LDA run on HfO2 (Pca21), F substituting for O (4-fold site), 1 in 16 (remark: doubtful: it includes the strain energy of another functional's geometry) finished: substitution energy = 2.35 eV
optPBE-vdW run on Pt₃AuZn₂ (P4/mmm, tetragonal), Oᵢ[0], simulation box of 24 atoms finished: density of states within about 0.4 eV of the Fermi level = 0.368 states/eV per atom
r²SCAN run on ScSeS (C2/m), (001) surface, 20.2 Å film finished: electron affinity = 4.50 eV
vdW-DF-cx run on SrLaIr₂Ga₂ (P-3m1, trigonal) finished: density of states within about 0.2 eV of the Fermi level = 0.661 states/eV per atom
r²SCAN run on Hf₂TiMoN₂ (Amm2, orthorhombic), B_{N} (next to 4 Hf, 1 Mo and 1 Ti), 1-in-8 replacement finished: substitution energy = 2.51 eV
r2SCAN+SOC run on VGeSb(100) surface (P4/nmm, tetragonal), 3.6 Å thick film finished: net magnetic moment = 0.67 μB per atom
PBEsol run on ZrTaIr₂(110) surface (P4/mmm, tetragonal), 10.5 Å thick film finished: surface energy = 2.65 J/m²
r²SCAN run on VO₂ (vanadium dioxide) (P-1, triclinic), (010) slab, 5.0 Å thick film finished: surface energy = 0.58 J/m²
vdW-DF3-opt2 run on Mg₂La₂Sb₂N(100) surface (I4/mmm, tetragonal), 9.1 Å thick film finished: work function = 3.56 eV
r2SCAN-L run on NbNiGe (Pnma, orthorhombic) (remark: doubtful: it includes the strain energy of another functional's geometry) finished: formation energy = -0.47 eV per atom
HSE06 run on LiCu₂AgCl₄ (I-4, tetragonal) finished: onset of strong absorption (10 per μm) = 5.706 eV, reflectance at 589 nm = 8.280 %, refractive index at 589 nm = 1.808, extinction coefficient at 589 nm = 0.000, refractive index at 193 nm = 2.080, extinction coefficient at 193 nm = 0.280
PBEsol run on Y₃Rh₂Sn, (101)-oriented film, film thickness ~10 Å, plane indexed on the ordered lattice, Pt replacing the outermost Rh atoms finished: work function = 3.74 eV
r2SCAN0 run on K₂NaSbCl₆ (R3, rhombohedral), Ra_{K} (site 2 of 2), 1-in-8 replacement finished: calculated widest gap near the Fermi level = 3.709 eV, net spin moment of the cell = 1 μB, largest spin moment on one atom = 0.132 μB
rVV10 run on Cu₂MoBr₆ (R-3, rhombohedral), atomically thin sheet, 1-layer finished: density of states within about 0.2 eV of the Fermi level = 0.598 states/eV per atom, spin polarisation near the Fermi level = 96.57 %, largest spin moment on one atom = 1.829 μB
SevenNet-0 (machine-learned potential) run on Zr₂Ni₃CuGa₂(11-20) surface (P3m1, trigonal), 8.2 Å thick film finished: surface energy = 1.40 J/m²
PET-OMAD-S (machine-learned potential) run on Mg₅Rh₄Ga₂ (P-1, triclinic), V_{Rh}[0] (11-fold site), 33-atom cell, chemical potentials of the pure elements finished: formation energy = 1.75 eV